| formula | case | method | remark | result |
|---|---|---|---|---|
| an extra Sn atom in amorphous Ru46W28N26 | relaxed from the largest voids, mean over sites | RPBE on r2SCAN geometries | the same calculation in r2SCAN missed its lab check; a learned potential made the glass; other atoms move most in some hops; some hops don't start from their lowest state; some hops end in hardly any well; single hops understate the barrier to diffusion | minimum migration energy for one hop 1.52 eV; solution energy at the saddle point of the lowest-barrier hop, relative to bulk Sn 2.21 eV |
| Pt atom inserted into amorphous Ru₅₀Zr₅₀ | largest interstitial voids as initial sites, relaxed, arithmetic mean over sites | PBEsol on r2SCAN geometries | the same calculation in r2SCAN missed its lab check; a learned potential made the glass; single hops understate the barrier to diffusion | minimum migration energy for one hop 1.21 eV |
| B atom inserted into amorphous Ru₃₇Ta₃₇N₂₆ | largest interstitial voids as initial sites, relaxed, arithmetic mean over sites | PBEsol on r2SCAN geometries | the same calculation in r2SCAN missed its lab check; a learned potential made the glass; some hops end in hardly any well; single hops understate the barrier to diffusion | minimum migration energy for one hop 1.16 eV; solution energy at the saddle point of the lowest-barrier hop, relative to bulk B 1.22 eV |
| Be atom inserted into amorphous TiSi | largest interstitial voids as initial sites, relaxed, arithmetic mean over sites | RPBE on r2SCAN geometries | the same calculation in r2SCAN missed its lab check; a learned potential made the glass; some hops end in hardly any well; single hops understate the barrier to diffusion | minimum migration energy for one hop 0.92 eV; solution energy at the saddle point of the lowest-barrier hop, relative to bulk Be 0.92 eV |
| Mg atom inserted into amorphous Mo₂C | largest interstitial voids as initial sites, relaxed, arithmetic mean over sites | PBEsol on r2SCAN geometries | the same calculation in r2SCAN missed its lab check; a learned potential made the glass; single hops understate the barrier to diffusion | minimum migration energy for one hop 1.84 eV; solution energy at the saddle point of the lowest-barrier hop, relative to bulk Mg 3.61 eV |
| Si atom inserted into amorphous NbN | largest interstitial voids as initial sites, relaxed, arithmetic mean over sites | PBEsol on r2SCAN geometries | the same calculation in r2SCAN missed its lab check; a learned potential made the glass; other atoms move most in some hops; the glass settled further at some sites; single hops understate the barrier to diffusion | minimum migration energy for one hop 1.37 eV; solution energy at the saddle point of the lowest-barrier hop, relative to bulk Si 1.76 eV |
| Sb atom inserted into amorphous Ti₄₂Si₈N₅₀ | largest interstitial voids as initial sites, relaxed, arithmetic mean over sites | r2SCAN | this method missed its lab check; a learned potential made the glass; the glass settled further at some sites; single hops understate the barrier to diffusion | minimum migration energy for one hop 2.57 eV; solution energy at the saddle point of the lowest-barrier hop, relative to bulk Sb 3.02 eV |
| Zn atom inserted into amorphous W₂C | largest interstitial voids as initial sites, relaxed, arithmetic mean over sites | PBEsol on r2SCAN geometries | the same calculation in r2SCAN missed its lab check; a learned potential made the glass; the glass settled further at some sites; some hops don't start from their lowest state; single hops understate the barrier to diffusion | minimum migration energy for one hop 2.34 eV; solution energy at the saddle point of the lowest-barrier hop, relative to bulk Zn 3.34 eV |
| an extra Nb atom in amorphous Ta39Al14N47 | relaxed from the largest voids, mean over sites | PBEsol on r2SCAN geometries | the same calculation in r2SCAN missed its lab check; a learned potential made the glass; single hops understate the barrier to diffusion | minimum migration energy for one hop 1.82 eV; solution energy at the saddle point of the lowest-barrier hop, relative to bulk Nb 2.45 eV |
| added V atom in a-Ta₅₀Si₂₀N₃₀ | largest interstitial voids as initial sites, relaxed, arithmetic mean over sites | r2SCAN | this method missed its lab check; a learned potential made the glass; single hops understate the barrier to diffusion | minimum migration energy for one hop 1.55 eV |
| an extra Mg atom in amorphous Ti47N33O20 | relaxed from the largest voids, mean over sites | PBEsol on r2SCAN geometries | the same calculation in r2SCAN missed its lab check; a learned potential made the glass; the glass settled further at some sites; other atoms move most in some hops; single hops understate the barrier to diffusion | minimum migration energy for one hop 1.23 eV; solution energy at the saddle point of the lowest-barrier hop, relative to bulk Mg 0.95 eV |
| Zr atom inserted into amorphous TiSi | largest interstitial voids as initial sites, relaxed, arithmetic mean over sites | PBEsol on r2SCAN geometries | the same calculation in r2SCAN missed its lab check; a learned potential made the glass; single hops understate the barrier to diffusion | minimum migration energy for one hop 2.47 eV; solution energy at the saddle point of the lowest-barrier hop, relative to bulk Zr 2.05 eV |